Calculated properties

silylated SiO2 (α-cristobalite, (101) face) with 2.4 –OSi(CH₃)₃ and 2.4 residual OH per nm², C atom (in a molecule with no bond to the surface; bonded to 3 H and N; one of 4 alike) of intact adsorbed W(NtBu)2(NMe2)2, coverage 0.61 per nm² / r2SCAN+rVV10 (remark: one of several forms of this termination) / C-H bond length (min): 1.09 Å / longest C–H bond: 1.10 Å / internuclear distance of the carbon-nitrogen bond: 1.45 Å / vertical offset Δz from the highest non-H atom of the pre-adsorption surface: 0.5 Å